Simulation summary

compound  symmetry  system  functional  remark  result
monoclinic PbMg3Zn2Se6  Cm  -  DFT-PBEsol  -  modulus of rigidity (Hill average) 15.74 GPa; Young's modulus (Voigt–Reuss–Hill average) 42.84 GPa; ω_max(Γ) of the simulation cell 316.3 1/cm; Poisson's ratio (Hill) 0.360; longitudinal sound speed in the polycrystalline material 3.794 km s⁻¹; transverse acoustic velocity vT in polycrystalline form 1.772 km s⁻¹
tetragonal BaGa2Te4  P4/nbm  -  PET-OMAD-S (machine-learned potential)  -  cell volume per atom 33.5 Å³/atom
tetragonal Ta5Fe  P4/mmm  -2.4% (100) biaxial strain  PET-OMat-S (machine-learned potential)  without LO-TO splitting  top zone-centre optical mode 219 1/cm
tetragonal InSn2  I4/mmm  -  DFT-r2SCAN  -  near-Fermi-level density of states (DOS, window half-width ≈ 0.2 eV) 0.468 states/eV per atom; mean carrier speed at the Fermi energy 11.55 10⁵ m/s; orientationally averaged unscreened plasma frequency 9.576 eV; in-plane Drude plasma frequency 10.07 eV; ωp ∥ c 8.514 eV; direction-averaged resistivity scaling figure of merit (ρ0λ) 8.051 10⁻¹⁶ Ω m²
rhombohedral LuAlO3  R-3c  -  rMS-RPBEl  -  calculated Eg 5.30 eV
monoclinic In2AlGaS4  C2  -  DFT (LDA)  -  calculated Eg 0.47 eV
CdMg3Se3Te  R3m  -  DFT-r2SCAN  doubtful  harmonic mean of the directional hole effective masses 0.479 mₑ
tetragonal W2SO5  P4mm  +1.5% (110) biaxial strain  DFT-r2SCAN  doubtful: two programs disagree under PBEsol  lowest zone-centre optic mode frequency (negative when imaginary) -118.0 1/cm